First-principles data

We ran DFT (r2SCAN) on NaO6OsSr2 (P21/c) and found that its DOS(EF) (with SOC) is 0.19 per eV per atom.
We ran DFT (r2SCAN) on AuRhTi2 (P4/mmm) and found that its DOS(EF) (with SOC) is 0.79 per eV per atom.
We ran DFT (r2SCAN) on CuPtSe3 (C2/m) and found that its DOS(EF) (with SOC) is 0.56 per eV per atom.
We ran DFT (r2SCAN) on IrLaPdSb2 (P4/nmm) and found that its DOS(EF) (with SOC) is 0.38 per eV per atom.